Computed values

α-cristobalite SiO2(101) with 4.9 single silanols per nm², C atom (in C6H19N3Sb; bonded to 3 H and N; C-N 1.48 Å; one of 2 alike) of reacted Sb(NMe2)3 (turned into C6H19N3Sb (with H from the slab, on O)), coverage 0.61 per nm² by PBEsol ΔSCF on r2SCAN+rVV10 geometries (remark: not checked against measurements; other products may be lower; less sure, as electrons probably drifted into a level that the hole pulls down) -> core-level C 1s binding-energy shift (relative to C bonded to 3 H and N in gaseous Sb(NMe2)3) 0.74 eV